{"formula": "cubic AlRu", "sg": "Pm-3m, #221", "case": "free-standing (110) slab, 0.63 nm thick,, slab of 3 atomic layers, ordered F adlayer (7.9 atoms/nm²) on the top surface", "xc": "PBEsol on rescaled r2SCAN geometries", "density of states at the Fermi level (per atom of the conductor) [states/(eV atom)]": 0.967}
{"formula": "amorphous InGaZnO4 of low density (4.75 g/cm³)", "case": "O atom (bonded to 2 In and 1 Ga; 2.85 Å from the defect) at an O vacancy (charge +2; the missing O was bonded to 1 In and 2 Ga; nearest metals In at 2.0 Å, Ga at 2.7 Å, Ga at 3.0 Å, Ga at 3.2 Å and Ga at 3.7 Å)", "xc": "r²SCAN", "remark": "not checked against measurements; a learned potential made the glass; includes a lasting rearrangement of the glass; without the cell's charged background, about 0.2 eV higher per unit of positive charge; with the core hole its sign may differ", "initial-state O 1s binding-energy shift (relative to its element's mean in the defect-free film) [eV]": 0.51, "initial-state O 1s binding-energy shift (relative to the same atom without the defect) [eV]": 0.07}
{"formula": "the gas-phase dissociation Co(CO)2(NO)(CNMe) → Co(CO)2(NO) + CNMe", "case": "CNMe: methyl isocyanide", "xc": "r2SCAN-D4//ωB97X-D3(BJ)", "remark": "not checked against measurements", "bond dissociation energy at 0 K [eV]": 2.00}
{"formula": "clean TiN(100)", "case": "reaction RuO4 → RuO3* + O* at a full inhibitor layer of trimethoxy(propyl)silane (bound by Si(nPr)(OMe)3 → SiC5H13O2* + CH3O*; 1.7 per nm²), 1.78 nm² of surface per supercell", "xc": "r2SCAN+rVV10", "remark": "an unconfirmed saddle; other bonds change too", "Bader charge of the reacting Ti atom at the transition state [e]": 1.89, "Bader charge of the reacting Ru atom at the transition state [e]": 0.81, "Bader charge of the reacting O atom at the transition state [e]": -1.55}
{"formula": "the reaction Rh(cyclo[C(CH2)CHCHCHCH])(chd)* → Rh(chd)* + cyclo[C(CH2)CHCHCHCH]* on Rh(211)", "case": "chd: 1,3-cyclohexadiene", "xc": "r2SCAN+rVV10//rev-vdW-DF2", "remark": "the same calculation in rev-vdW-DF2 missed its lab check; a bond is so stretched that an adsorbate may be little more than its pieces; no saddle, as the path falls straight to the products; the slab's lower magnetic state isn't used", "energy of the proposed path's top above the adsorbed reactant [eV]": 0.17}
{"formula": "hydroxylated monoclinic HfO2(001), with 7.6 bridging OH per nm²", "case": "reaction O-H* + AlMe2Cl → O-AlMeCl* + CH4 (first ligand exchange), 1.06 nm² cell", "xc": "rev-vdW-DF2//r2SCAN+rVV10", "remark": "r2SCAN+rVV10 missed its lab check on barriers", "activation barrier (from the adsorbed state) [eV]": 0.39, "transition-state energy (relative to the separated reactants) [eV]": -1.53, "reverse barrier (from the adsorbed products) [eV]": 2.24}
{"formula": "GaN (000-1) surface, 2×2, Ga adatoms, otherwise adsorbate-free", "case": "reaction AlCl3(g) → AlCl2* + Cl* (dissociative adsorption; AlCl2 goes to the N rest atom and Cl to the Ga adatom) at an adatom and the nearest rest atom (bare Ga and bare N), slab model with a 1.05 nm² lateral cell", "xc": "r2SCAN+rVV10", "zero-point correction to the activation barrier (from the adsorbed state) [eV]": -0.01, "zero-point correction to the transition-state energy (relative to the separated reactants) [eV]": 0.02, "zero-point correction to the adsorption energy before reaction [eV]": 0.03, "zero-point correction to the reaction energy (from the separated reactants to the product) [eV]": 0.03}
{"formula": "diamond cubic Si", "case": "Sc_i center, net spin moment: 0 μB for charge +3, 1 μB for charge +2", "xc": "HISS", "remark": "such values missed their lab check", "emission width at 0 K (electron capture at charge +3) [eV]": 0.10, "emission width at 0 K (hole capture at charge +2) [eV]": 0.11}
{"formula": "TlTe", "sg": "I4/mcm", "case": "r2SCAN structure", "xc": "LAK", "remark": "without dispersion, so weakly bound layers or chains may lie too far apart", "mean Fermi velocity [×10⁵ m/s]": 5.77}
{"formula": "Ir", "sg": "Fm-3m", "case": "Ge on Ir's site at the 1/2⟨110⟩ edge dislocation, Burgers vector 1/2⟨110⟩, line along ⟨112⟩, glide plane (111), one defect per 9.4 Å of line", "xc": "RPBE on PBEsol geometries", "remark": "the same calculation in r2SCAN missed its lab check in other metals", "binding energy to the dislocation (positive if they attract) [eV]": 0.93}
{"formula": "zinc blende SiGe", "sg": "F-43m, #216", "case": "nearest-neighbor H_i–V_Si pair, an ordered alloy, charge -1, spin 1, about C3v symmetry, nucleus: Ge with 3 Si at 2.40 to 2.43 Å and 1 H at 2.74 Å, with the most spin, mean of 3 alike", "xc": "r2SCAN on HSE06 geometries", "net spin on the atom (in its Voronoi cell) [electrons]": 0.280}
{"formula": "substrate-free film of 5 cation layers cut parallel to (110) from crystalline TiO2 of the α-PbO2 structure type (Pbcn)", "case": "clean slab, indexed to a 4.5 × 5.5 × 4.9 Å bulk cell", "xc": "r2SCAN+rVV10", "remark": "the same calculation in HSE06 missed its lab check; the k-mesh can miss a band edge", "ionisation energy (from the bulk band edge, mean of both faces) [eV]": 7.52}